Calculated properties

When TiRhSi (titanium rhodium silicide) (space group #62) is calculated with r²SCAN, the unsigned volume change on hydrogen uptake, per atom taken up is 1.1 Å^3.